Calculated properties

XeF$_2$ on the fluorinated (001) surface of monoclinic HfO$_2$ carrying 7.6 bridging F atoms per nm², molecularly adsorbed at 0.95 per nm²
functional: r²SCAN+rVV10
remark: one of several forms of this termination; the surface is metastable, as it has a lower form; at best metastable, as a reacted form is lower in r2SCAN+rVV10
net charge of the adsorbed species by Bader partitioning: 0.04 e
shift in the local vacuum level above the surface upon adsorption: -0.64 eV